First-principles data

rVV10 gives GeBiTe3 (space group R-3) (on the lattice of GeSbTe3) a mean nearest-neighbour distance of 2.722 Å and a ⟨d$_{NN}$⟩ (Bi site, 6-fold coordination) of 3.208 Å.
GGA-PBEsol predicts that tetragonal Rh$_{2}$FeSb (space group I4/mmm) has an atomic volume of 14 A^3/atom.
r²SCAN predicts that orthorhombic CaZn$_{2}$ (space group Imma) has a density of states within about 0.2 eV of the Fermi energy of 0.472 states/eV per atom, a direction-averaged Drude plasma frequency of 4.670 eV and a bulk resistivity × MFP, directional mean of 15.31 10⁻¹⁶ Ω m².
PET-OMat-S (machine-learned potential) gives hexagonal Pt$_{5}$Cu (space group P$\bar{6}$2m) an elastic stiffness constant C$_{44}$ of 30.46 GPa, a Poisson's ratio (Voigt–Reuss–Hill average) of 0.403, a longitudinal wave velocity of the polycrystalline aggregate of 3.843 km s⁻¹, a transverse elastic wave velocity in the polycrystal of 1.552 km s⁻¹ and a θ$_{D}$ from elastic constants of 211.4 K.